Formula	Space group	Case	Theory	Result
AsInSe₃	Cmc2₁, orthorhombic	hydrogen interstitial	r2SCAN+rVV10 with HSE06 band edges	(1+/1-) transition level above the valence band 0.73 eV; (1+/1-) transition level below the conduction band 0.49 eV
NASICON-type As₃Hf₂NaO₁₂	-	hafnium-on-sodium antisite defect	HSE06	(3+/1+) transition level above the valence band 2.72 eV; (3+/1+) transition level below the conduction band 3.48 eV; (1+/1-) transition level above the valence band 3.86 eV; (1+/1-) transition level below the conduction band 2.34 eV